Calculated properties

We ran r2SCAN meta-GGA on Zr6Ni18CuAl14 in Pm-3 and found that its ΔE$_f$ is -0.57 eV/atom. When InNbF$_8$ in P1 is calculated with r2SCAN+rVV10, the ΔE$_f$ is -3.12 eV/atom.